Simulation summary

Calculations on Na2Cr(CO3)(SO4) [P21/m] with r2SCAN+U yield an average volume per atom of 13.2 Å3/atom.
Calculations on monoclinic Dy2Al3Si2 [No. 12] with r2SCAN yield an enthalpy of formation of -0.59 eV per atom.
Calculations on orthorhombic Ba3ZnIn2 [No. 65] with r2SCAN yield an imaginary dielectric function ε2 (interband only) at 3 eV of 4.2 and an imaginary dielectric function ε2 (interband only) at 5 eV of 3.3.
With r2SCAN, we obtain for tetragonal VBe12 [No. 139] an imaginary dielectric function ε2 (interband only) at 3 eV of 15 and an imaginary dielectric function ε2 (interband only) at 5 eV of 13.
Calculations on tetragonal Au4In3 [No. 139] with r2SCAN yield an intraband plasma frequency of 6.04 eV, an rms band velocity at the Fermi level of 10.2 ×10⁵ m/s, a product of resistivity and mean free path of 14.6 ×10⁻¹⁶ Ω m², a lowest Drude plasma frequency of 5.01 eV, an ωp,max of 6.49 eV and a resistivity × MFP along the best axis of 12.9 ×10⁻¹⁶ Ω m².
Calculations on La3Al2RhO9 [P-3m1] with r2SCAN yield a shear elastic modulus of 104 GPa, a modulus of elasticity in tension of 267 GPa, a transverse contraction ratio of 0.28, a density of 7.03 g cm⁻³, a bulk modulus of 207 GPa and a universal elastic anisotropy index of 0.08.
With r2SCAN, we obtain for tetragonal Na6CeO5 [No. 107] an energy separation between the two lowest conduction bands of 0.14 eV, a hole effective mass of 3.5 m_e, a DOS effective mass m*_DOS (holes) of 20 m_e, a valence band effective density of states Nv at 300 K of 2.3e+21 cm^-3 and a valence-band separation Ev1 − Ev2 of 0.00 eV.
Calculations on triclinic PbC2O4 [No. 2] with r2SCAN+rVV10 yield a second-order elastic constant C44 of 24.4 GPa, a second-order elastic constant C55 of 21.5 GPa, a second-order elastic constant C66 of 29.8 GPa, a second-order elastic constant C14 of -8.5 GPa, a second-order elastic constant C15 of 2.8 GPa and a second-order elastic constant C16 of -7.5 GPa.